Q: What does HSE06 give for a copper-on-germanium substitution in rutile GeO2 (spin-1/2 defect with charge -2, near-C_2h configuration)?
A: The net unpaired spin on all copper atoms combined is 0.80 electrons, the net unpaired spin on all germanium atoms combined is 0.00 electrons and the net unpaired spin on all oxygen atoms combined is 0.20 electrons.

Q: What does HSE06 give for a copper-on-lanthanum substitution in hexagonal La2O3 (q = -1, S = 1/2, approximate Cs symmetry)?
A: The net unpaired spin on all copper atoms combined is 0.67 electrons, the net unpaired spin on all lanthanum atoms combined is 0.01 electrons and the net unpaired spin on all oxygen atoms combined is 0.32 electrons.